DFT results

* all-amorphous SiO₂-on-InGaZnO₄ stack, O atom (bonded to 2 Ga at 1.85 to 1.86 Å and 1 In at 2.20 Å; 2.5 Å from the defect's centre; 2.4 Å into the amorphous InGaZnO4 from the interface) at an O vacancy with 2 N in place of 2 O beside it (charge +2; 1.1 Å into the amorphous InGaZnO4 from the interface) in a stack: HSE06 ΔSCF (remark: atoms' shifts narrowly missed their lab check; one small model of the interface; includes a wider rearrangement of the stack; an unsure alignment) ΔE_B(O 1s) referenced to the average line position inside the a-InGaZnO₄ layer without the defect 0.89 eV
* hydroxylated (001) surface of monoclinic HfO₂ with 7.6 bridging OH groups per nm², O atom (bonded to H and O, and to Hf of the surface) of intact adsorbed H2O2, at a coverage of 0.95/nm²: PBEsol ΔSCF on r2SCAN+rVV10 geometries (remark: not checked against measurements; less sure, as electrons probably drifted into a level that the hole pulls down) ΔBE(O 1s) vs. O bonded to H and O in H₂O₂(g) -1.06 eV
* amorphous In-Ga-Zn-O (In:Ga:Zn = 2:1:1), O atom (neighbours Ga at 1.96 Å (which has 5 O), Zn at 1.98 Å (4 O), Zn at 2.13 Å (5 O), In at 2.14 Å (6 O); 2.62 Å from the defect) at interstitial H (charge -1; as H on metal; nearest metals Ga at 1.6 Å, In at 2.6 Å, Ga at 2.7 Å, Zn at 2.7 Å and Ga at 2.8 Å): r2SCAN ΔSCF (remark: not checked against measurements; a learned potential made the glass; usually not the lowest form at this charge; without the cell's charged background, about 0.2 eV higher per unit of positive charge) ΔBE(O 1s) relative to the O mean in the defect-free film -0.46 eV
* amorphous In-Ga-Zn oxide (In:Ga:Zn = 2:3:1), O atom (neighbours Ga at 1.89 Å (which has 4 O), Ga at 1.97 Å (4 O), In at 2.20 Å (5 O); 1.97 Å from the defect) at an O vacancy (charge +2; the missing O was bonded to 1 In and 2 Ga; nearest metals Ga at 2.0 Å, In at 2.0 Å, Ga at 3.0 Å, Ga at 3.1 Å and Ga at 3.5 Å): r2SCAN ΔSCF (remark: not checked against measurements; a learned potential made the glass; without the cell's charged background, about 0.2 eV higher per unit of positive charge) ΔBE(O 1s) relative to the O mean in the defect-free film 0.66 eV
* all-amorphous Al₂O₃-on-In₃GaZn₂O₈ stack, O atom (bonded to 3 Al at 1.79 to 1.85 Å; 2.5 Å from the defect's centre; 5.3 Å into the amorphous Al2O3 from the other interface) at an O vacancy (charge 0; 5.2 Å into the amorphous Al2O3 from the interface) in a stack: HSE06 ΔSCF (remark: atoms' shifts narrowly missed their lab check; one small model of the interface) ΔE_B(O 1s) relative to the same atom in the defect-free system 0.00 eV
* all-amorphous Al₂O₃-on-InGaZn₄O₇ stack, O atom (bonded to 3 Al at 1.79 to 1.87 Å; 2.1 Å from the defect's centre; 2.0 Å into the amorphous Al2O3 from the interface) at an O vacancy with added 2 H (charge +2; 1.2 Å into the amorphous Al2O3 from the interface) in a stack: PBEsol ΔSCF on HSE06 geometries (remark: atoms' shifts narrowly missed their lab check; one small model of the interface; includes a wider rearrangement of the stack) ΔE_B(O 1s) referenced to the average line position inside the a-Al₂O₃ layer without the defect 0.31 eV, initial-state contribution to the O 1s core-level shift relative to the mean line position inside defect-free amorphous Al₂O₃ 0.38 eV, total minus initial-state O 1s BE shift, both measured from the mean line inside the amorphous Al₂O₃ with the defect absent -0.07 eV
* SiO2 on GaN(1-100), O atom (bonded to 2 Si at 1.63 to 1.64 Å with an angle of 140°; 4.7 Å from the defect's centre; 5.3 Å into the amorphous SiO2 from the interface) at an O vacancy (charge 0; 4.3 Å into the amorphous SiO2 from the interface) in a stack: HSE06 ΔSCF (remark: atoms' shifts narrowly missed their lab check; one small model of the interface) ΔE_B(O 1s) referenced to the average line position inside the a-SiO₂ layer without the defect -0.12 eV
* clean (0001) surface of ruthenium, O atom (bonded to C and Si) of intact adsorbed Si(nPr)(OMe)3, at a coverage of 0.63/nm²: RPBE ΔSCF on r2SCAN+rVV10 geometries (remark: not checked against measurements) core-level O 1s binding-energy shift (relative to O bonded to C and Si in gaseous Si(nPr)(OMe)3, after adding the adsorbate-free surface's work function) 0.25 eV
* amorphous In-Ga-Zn-O (In:Ga:Zn = 1:4:1), O atom (neighbours Ga at 1.78 Å (which has 3 O), Ga at 1.88 Å (5 O), Zn at 1.93 Å (5 O); 2.77 Å from the defect) at an O vacancy holding one H (charge -1; as H on metal; the missing O was bonded to 3 Ga; nearest metals Ga at 1.6 Å, Ga at 1.7 Å, Ga at 2.1 Å, Ga at 3.4 Å and Ga at 3.5 Å): r2SCAN ΔSCF (remark: not checked against measurements; a learned potential made the glass; metals trap two of the electrons, and in HSE06 such forms are almost never as stable as charge +1; without the cell's charged background, about 0.2 eV higher per unit of positive charge) ΔBE(O 1s) relative to the O mean in the defect-free film -0.79 eV
* all-amorphous ZrO₂-on-Al₂O₃ stack, O atom (bonded to 1 Al at 1.76 Å and 2 Zr at 2.04 to 2.24 Å; 2.0 Å from the defect's centre; 0.6 Å into the amorphous Al2O3 from the interface) at an O vacancy (charge +2; 2.0 Å into the amorphous Al2O3 from the interface) in a stack: HSE06 ΔSCF (remark: atoms' shifts narrowly missed their lab check; one small model of the interface; includes a wider rearrangement of the stack) ΔE_B(O 1s) relative to the same atom in the defect-free system 0.13 eV
* amorphous In-Ga-Zn-O (In:Ga:Zn = 3:2:1), O atom (neighbours Ga at 1.89 Å (which has 4 O), In at 2.06 Å (5 O), In at 2.16 Å (6 O)), no defects, quench #8: LAK ΔSCF on r2SCAN geometries (remark: not checked against measurements; a learned potential made the glass) ΔBE(O 1s) relative to the O mean in the defect-free film 0.25 eV
* hexagonal La₂O₃ (#164), strontium incorporated on the lanthanum sublattice (Sr_La), charge -1, atom: O with 3 La at 2.33 to 2.41 Å and 1 Sr at 2.44 Å, 2.4 Å from the defect: r2SCAN ΔSCF (remark: such values missed their lab check) O 1s core-level shift relative to the same site in the perfect crystal -0.27 eV, O 1s BE shift referenced to the mean over O sites in the pristine host -0.14 eV, O 1s initial-state CLS vs. the equivalent site in defect-free bulk -0.31 eV, ΔE_B(O 1s) due to final-state effects (vs. the same site in the pristine host) 0.04 eV
* hydroxylated anatase TiO2(001), with 4.7 terminal OH per nm², O atom (bonded to H and P; donating an H bond to O; O-P 1.57 Å) of intact adsorbed BuPO3H2, coverage 0.78 per nm²: r2SCAN ΔSCF on r2SCAN+rVV10 geometries (remark: not checked against measurements; the real surface's full reconstruction is left out) core-level O 1s binding-energy shift (relative to O bonded to H and P in gaseous BuPO3H2) -0.96 eV, initial-state part of the O 1s shift (relative to O bonded to H and P in gaseous BuPO3H2) 0.62 eV, final-state (screening) part of the O 1s shift (relative to O bonded to H and P in gaseous BuPO3H2) -1.58 eV
* amorphous In-Ga-Zn-O (In:Ga:Zn = 1:2:1), O atom (neighbours Ga at 1.81 Å (which has 4 O), Zn at 1.87 Å (3 O), In at 2.08 Å (5 O); 2.71 Å from the defect) at an O vacancy (charge 0; the missing O was bonded to 1 In, 1 Ga and 1 Zn; nearest metals Ga at 1.7 Å, In at 1.8 Å, Zn at 1.9 Å, Ga at 3.7 Å and In at 4.0 Å): LAK ΔSCF on r2SCAN geometries (remark: not checked against measurements; a learned potential made the glass) ΔBE(O 1s) relative to the O mean in the defect-free film -0.34 eV
* (0001) Al₀.₂₅Ga₀.₇₅N capped with Al₂O₃, O atom (bonded to 3 Al at 1.84 to 1.86 Å; 2.7 Å from the defect's centre; 5.0 Å into the amorphous Al2O3 from the interface at the Ga face (0001) of Al0.25Ga0.75N) at an O vacancy (charge +2; 3.6 Å into the amorphous Al2O3 from the interface at the Ga face (0001) of Al0.25Ga0.75N) in a stack: PBEsol ΔSCF on HSE06 geometries (remark: atoms' shifts narrowly missed their lab check; one small model of the interface; the glass has partly ordered; includes a wider rearrangement of the stack) ΔE_B(O 1s) relative to the same atom in the defect-free system 1.24 eV, initial-state contribution to the O 1s core-level shift relative to the same atom without the defect 1.28 eV, final-state component of the O 1s CLS vs. the same atom in the defect-free cell -0.04 eV
* amorphous In-Ga-Zn-O (In:Ga:Zn = 1:1:2), hydroxyl's O at interstitial H (charge +1): LAK ΔSCF on r2SCAN geometries (remark: a learned potential made the glass; without the cell's charged background, about 0.2 eV higher per unit of positive charge; some sites include a lasting rearrangement of the glass) average O 1s chemical shift from the mean oxygen binding energy in the defect-free film (34 sites) 1.67 eV, lowest of 34 site-resolved oxygen 1s binding-energy shifts, with the oxygen mean in the defect-free film taken as zero 0.88 eV, O 1s chemical shift with respect to the average O 1s binding energy in the defect-free film, highest of 34 sites 2.50 eV, mean core-level binding-energy shift ΔE_B of O 1s (7 sites bonded to 2 In and 1 Zn, zero at the O average of the defect-free film) 1.62 eV, mean core-level binding-energy shift ΔE_B of O 1s (3 sites bonded to 1 In and 1 Ga, zero at the O average of the defect-free film) 1.61 eV
* amorphous In-Zn mixed oxide with a molar In-to-Zn ratio of 1:5, O atom (of a hydroxyl; neighbours Zn at 1.98 Å (which has 4 O), Zn at 2.01 Å (4 O), Zn at 2.07 Å (4 O); H at 0.982 Å; 0.98 Å from the defect) at two interstitial H from a split H2 (charge 0; as one H on metal and a hydroxyl; the metals nearest to either H are Zn at 1.7 Å, Zn at 1.7 Å, Zn at 2.3 Å, Zn at 2.4 Å and Zn at 2.6 Å): r2SCAN ΔSCF (remark: a learned potential made the glass) ΔBE(O 1s) relative to the O mean in the defect-free film 1.90 eV
* Si4O5N2 on Si(001), O atom (bonded to 2 Si at 1.61 to 1.63 Å with an angle of 158°; 2.5 Å from the defect's centre; 0.6 Å into the amorphous Si4O5N2 from the interface) at a regular Si-Si bond with added F (charge +1; 0.9 Å into the Si from the interface) in a stack: PBEsol ΔSCF on HSE06 geometries (remark: atoms' shifts narrowly missed their lab check; one small model of the interface) ΔE_B(O 1s) relative to the same atom in the defect-free system 0.63 eV, initial-state contribution to the O 1s core-level shift relative to the same atom without the defect 0.55 eV, final-state component of the O 1s CLS vs. the same atom in the defect-free cell 0.08 eV
* amorphous In-Zn mixed oxide with a molar In-to-Zn ratio of 2:1, O atom (neighbours In at 2.16 Å (which has 4 O), In at 2.18 Å (5 O), In at 2.21 Å (6 O), In at 2.21 Å (6 O); 2.53 Å from the defect) at an O vacancy holding one H (charge -1; as H on metal; the missing O was bonded to 3 In; nearest metals In at 1.7 Å, In at 2.3 Å, In at 2.5 Å, In at 3.0 Å and In at 3.0 Å): HSE06 ΔSCF on r2SCAN geometries (remark: not checked against measurements; a learned potential made the glass; the structure isn't a minimum in HSE06; it may ionize in a larger cell; metals trap two of the electrons, and in HSE06 such forms are almost never as stable as charge +1; without the cell's charged background, about 0.2 eV higher per unit of positive charge) ΔBE(O 1s) relative to the O mean in the defect-free film 0.12 eV
* all-amorphous Al₂O₃-on-InGaZnO₄ stack, O atom (bonded to 4 Al at 1.75 to 2.23 Å; 2.5 Å from the defect's centre; 3.3 Å into the amorphous Al2O3 from the interface) at interstitial O (charge -2; 1.8 Å into the amorphous Al2O3 from the interface) in a stack: r2SCAN ΔSCF on HSE06 geometries (remark: atoms' shifts narrowly missed their lab check; one small model of the interface; includes a wider rearrangement of the stack; atoms move off their sites) ΔE_B(O 1s) relative to the same atom in the defect-free system -0.36 eV
* amorphous In-Ga oxide (In:Ga = 1:5), O atom (of a hydroxyl; neighbours Ga at 1.87 Å (which has 5 O), Ga at 2.14 Å (5 O); H at 0.971 Å; 0.97 Å from the defect) at interstitial H (charge -1; as a hydroxyl; nearest metals Ga at 2.3 Å, Ga at 2.8 Å, Ga at 2.8 Å, Ga at 2.8 Å and Ga at 3.2 Å): HSE06 ΔSCF on r2SCAN geometries (remark: a learned potential made the glass; the structure isn't a minimum in HSE06; metals trap two of the electrons, and in HSE06 such forms are almost never as stable as charge +1; without the cell's charged background, about 0.2 eV higher per unit of positive charge) ΔBE(O 1s) relative to the O mean in the defect-free film 1.03 eV
* amorphous Ga-Zn oxide (Ga:Zn = 2:1), O atom (neighbours Ga at 1.85 Å (which has 5 O), Zn at 1.88 Å (4 O), Zn at 1.95 Å (4 O)), defect-free, quenched sample 7: LAK ΔSCF on r2SCAN geometries (remark: not checked against measurements; a learned potential made the glass) ΔBE(O 1s) relative to the O mean in the defect-free film -0.84 eV
* amorphous InGaZnO4 (cooled at 3 K/ps), O atom (neighbours In at 2.03 Å (which has 5 O), In at 2.13 Å (5 O), In at 2.20 Å (6 O); 2.76 Å from the defect) at an O vacancy (charge +2; the missing O was bonded to 1 In and 1 Ga; nearest metals In at 2.3 Å, Zn at 2.9 Å, Ga at 3.1 Å, In at 3.2 Å and In at 3.3 Å): HSE06 ΔSCF on r2SCAN geometries (remark: not checked against measurements; a learned potential made the glass; includes a lasting rearrangement of the glass; without the cell's charged background, about 0.2 eV higher per unit of positive charge) ΔBE(O 1s) relative to the O mean in the defect-free film -0.13 eV
* amorphous In-Ga-Zn-O (In:Ga:Zn = 5:1:3), O atom (of a hydroxyl; neighbours In at 2.24 Å (which has 5 O), In at 2.25 Å (6 O), In at 2.26 Å (5 O); H at 1.023 Å; 1.02 Å from the defect) at an O vacancy holding two H (charge +2; as one H on metal and a hydroxyl; the missing O was bonded to 2 In and 2 Zn; nearest metals In at 1.9 Å, Zn at 2.1 Å, Zn at 2.2 Å, In at 2.6 Å and Zn at 3.7 Å): HSE06 ΔSCF on r2SCAN geometries (remark: a learned potential made the glass; without the cell's charged background, about 0.2 eV higher per unit of positive charge) ΔBE(O 1s) relative to the O mean in the defect-free film 1.12 eV
* bare wurtzite ZnO(10-10), O atom (bonded to Mo, and to Zn of the surface) of intact adsorbed MoO2Cl2, coverage 0.75 per nm²: HSE06 ΔSCF on r2SCAN+rVV10 geometries (remark: not checked against measurements; partly dissociated, with a bond stretched by over 18%; at best metastable, as a reacted form is lower; less sure, as electrons probably drifted into a level that the hole pulls down) O 1s core-electron binding energy shift (ΔCEBE) relative to O bound to Mo in an isolated MoO₂Cl₂ molecule -1.96 eV
* amorphous In-Zn mixed oxide with a molar In-to-Zn ratio of 1:1, O atom (neighbours Zn at 1.84 Å (which has 4 O), Zn at 1.86 Å (4 O), In at 2.05 Å (5 O); 3.91 Å from the defect) at interstitial H (charge -1; as H on metal; nearest metals Zn at 1.6 Å, In at 2.0 Å, Zn at 2.4 Å, Zn at 2.7 Å and Zn at 3.1 Å): LAK ΔSCF on r2SCAN geometries (remark: not checked against measurements; a learned potential made the glass; usually not the lowest form at this charge; includes a lasting rearrangement of the glass; without the cell's charged background, about 0.2 eV higher per unit of positive charge) ΔBE(O 1s) relative to the O mean in the defect-free film -0.42 eV
* HfO₂ on Si(001) with an interfacial SiO₂ layer, O atom (bonded to 3 Hf at 2.02 to 2.35 Å; 1.8 Å from the defect's centre; 4.9 Å into the amorphous HfO2 from the SiO2/HfO2 interface nearest the channel's lower face) at an O vacancy (charge +2; 4.5 Å into the amorphous HfO2 from the SiO2/HfO2 interface nearest the channel's upper face) in a stack: PBEsol ΔSCF on HSE06 geometries (remark: atoms' shifts narrowly missed their lab check; one small model of the interface; includes a wider rearrangement of the stack; a final state kept from drawing electrons into an empty level; includes this model's interface dipole) ΔE_B(O 1s) relative to the average inside the defect-free amorphous SiO₂ on the upper channel surface -1.65 eV, ΔE_IS(O 1s) relative to the mean line in defect-free amorphous SiO₂ on the channel's upper face -0.29 eV, final-state (core-hole screening) term of the O 1s binding-energy shift relative to the average line in the amorphous SiO₂ on the channel's top face without the defect -1.36 eV
* monoclinic HfO₂(001)/amorphous SiO₂ stack, O atom (bonded to 1 Si at 1.59 Å and 1 Hf at 1.96 Å with an angle of 154°; 3.2 Å from the defect's centre; 1.5 Å into the amorphous SiO2 from the interface) at an O vacancy with added 2 H (charge 0; 1.2 Å into the monoclinic HfO2 from the interface) in a stack: r2SCAN ΔSCF on HSE06 geometries (remark: atoms' shifts narrowly missed their lab check; one small model of the interface) ΔE_B(O 1s) relative to the same atom in the defect-free system 0.10 eV
* wurtzite BeO (P63mc), B on Be's site next to a vacancy of Be, charge -1, atom: O with 3 Be at 1.53 to 1.55 Å, 1.8 Å from the defect: HSE06 ΔSCF on r2SCAN geometries (remark: such values missed their lab check) O 1s XPS chemical shift relative to the defect-free host -2.22 eV
* all-amorphous Hf₀.₅Zr₀.₅O₂-on-SiO₂ stack, O atom (bonded to 3 Hf at 1.99 to 2.27 Å; 3.3 Å from the defect's centre; 4.3 Å into the amorphous Hf0.5Zr0.5O2 from the interface) at interstitial H (charge -2; spin moment 1 μB; 4.5 Å into the amorphous Hf0.5Zr0.5O2 from the interface) in a stack: HSE06 ΔSCF (remark: atoms' shifts narrowly missed their lab check; one small model of the interface; the mean of any spin-split line; includes a wider rearrangement of the stack) ΔE_B(O 1s) relative to the same atom in the defect-free system -0.35 eV
* ordered Hf₀.₅Zr₀.₅O₂ (#7), yttrium–yttrium defect pair (Y_Zr–Y_Hf), polar orthorhombic phase, Hf and Zr in alternate (001) planes, charge 0, atom: O with 1 Hf at 2.01 Å, 1 Zr at 2.19 Å and 2 Y at 2.19 to 2.29 Å, 2.2 Å from the defect: PBEsol ΔSCF on r2SCAN geometries (remark: such values missed their lab check) O 1s core-level shift relative to the same site in the perfect crystal -0.21 eV, O 1s BE shift referenced to the mean over O sites in the pristine host 0.02 eV
* amorphous Al2O3 on amorphous SiO2, O atom (bonded to 2 Al at 1.68 to 1.70 Å with an angle of 164°; 3.0 Å from the defect's centre; 4.8 Å into the amorphous Al2O3 from the interface) at an O vacancy with added 2 H (charge 0; 2.2 Å into the amorphous Al2O3 from the interface) in a stack: HSE06 ΔSCF (remark: atoms' shifts narrowly missed their lab check; one small model of the interface) ΔE_B(O 1s) referenced to the average line position inside the a-Al₂O₃ layer without the defect -1.26 eV